DFT results

Within DFT (r2SCAN), NaCuHgSnS₄ in I4̄, tetragonal (in the AgCuHgSnS₄ lattice) (remark: without LO-TO splitting) is found to have a highest optical phonon frequency at Γ of 352 cm^-1.

Within PET-OMat-S (machine-learned potential), CsYIn₂Br₆ in R3, rhombohedral is found to have a Hill shear modulus of 2.12 GPa, a VRH-averaged elastic modulus E of 5.96 GPa, a C11 of 14.33 GPa, a C12 of 12.05 GPa, a C13 of 8.00 GPa and a C33 of 12.35 GPa.

Within OFR2, BaCu₂ in Fd3̄m, cubic is found to have a ΔE_f of 0.2 eV atom⁻¹.

Within PBEsol+DMFT, ZrTaFe₂ in P4/mmm, tetragonal (in the ZrTaRu₂ lattice) is found to have a largest long-lived d-shell local moment in the paramagnetic state of 0.724 μ_B, a largest equal-time local magnetic moment of any d shell of 1.863 μ_B and a mass enhancement m*/m of 2.069.

Within SG4, Sn₂PbSi in I4̄2d, tetragonal is found to have an atomic volume of 32 A^3/atom.

Within DFT (PBEsol), Hf2MoAg in P4/mmm is found to have a ΔE_f of -0.1 eV atom⁻¹.

Al₄NPAs₂ in P4̄2m, tetragonal (-2% biaxial strain parallel to (001)) was studied in PET-MAD-S 1.6 (machine-learned potential), where its atomic volume equals 18 A^3/atom.

ScTaO₄ (scandium tantalate) in I4₁md, tetragonal was studied in DFT (PBEsol), where its B_0 equals 208 GPa.

Within hybrid DFT (HSE06), Sr5MgSe4S2 in C2/m is found to have a computed band gap of 3.3 eV.

ScLaAgCu in F4̄3m, cubic was studied in hybrid DFT (HSE06), where its computed band gap equals 0.0 eV.

Within DFT (r2SCAN), MnHfBr₆ in R3̄, rhombohedral is found to have a ΔE_f of -1.5 eV atom⁻¹.

SeS₂ (selenium disulfide) in C2, monoclinic (uniaxially strained by +1% along [010]) was studied in MACE-MPA-0+D3(BJ) (machine-learned potential) (remark: doubtful: it relaxed to a cell whose proportions differ from the given one's by over 8%), where its atomic volume equals 27 A^3/atom.